Simulation summary

Formula  Symmetry  Case  Method  Energy relative to the R-3c structure [meV/atom]
ferroelectric lithium metaniobate  R3c, rhombohedral  initial symmetry: Cc (No. 9)  DFT (PBE)  -30.11